DFT results

formula & system & functional & remark & ΔBE(Si 2p3/2) vs. Si bonded to N and 3 C in Me3SiNMe2(g) [eV] \\
\hline
α-cristobalite SiO$_{2}$(101) with a surface NH$_{2}$ density of 4.9 nm⁻² & Si atom (in C3H9Si; bonded to 3 C, and to N of the surface) of the adsorbed product of the step N-H* + SiMe3(NMe2) → N-SiMe3* + HNMe2, θ = 0.61 nm⁻² & HSE06 ΔSCF on r²SCAN+rVV10 geometries & not checked against measurements; one of several forms of this termination; the surface is metastable, as it has a lower form; the product may have lower forms & -0.88 \\